- Sc3ZnC (Pm-3m): r2SCAN density 3.88 g/cm³, energy above competing phases 9 meV/atom, cohesive energy 4.75 eV/atom, states at Fermi level 0.59 per eV per atom
- LaPd2Al3 (P6/mmm): r2SCAN phonon-limited resistivity at 300 K along the best direction 14.36 μΩ cm
- AgPbBr3 (R3c): r2SCAN+rVV10 net magnetic moment 0.00 μB per atom
- Be2(BO3)(ClO2) (C2): r2SCAN+rVV10 lowest optical vibration 114 cm⁻¹, highest vibration at Γ, with the longitudinal shift 1409 cm⁻¹, total width of the hyperbolic ranges 283 cm⁻¹, lowest polar vibration 652 cm⁻¹
- ZrTiNi (Imma): r2SCAN formation energy -0.26 eV per atom
- Li6MgO4 (R-3m): r2SCAN volume 8.1 Å³ per atom
- CuSe (Pa-3): r2SCAN+rVV10 theoretical band gap 0.77 eV
- MgHgIn (I4mm), wavelength: 260, thickness: 10: r2SCAN, from the optical spectrum plasma energy of the free electrons 7.50 eV